Computed values

Crystal; Space group; Functional; Volume per atom [Å³ per atom]
Y3P2Se; No. 164; r2SCAN; 23
HfZr6Ti; No. 38; r2SCAN; 23
CsEuTaS4; No. 11; r²SCAN+rVV10; 30
Ta4Nb3Re; No. 123; r2SCAN; 18
ZrCrGa5; No. 123; r2SCAN; 17
LaYAuZn; No. 216; r2SCAN; 25
Mn9Fe4O24; No. 8; r²SCAN+U; 11
CsAg2AlF6; No. 148; r2SCAN; 16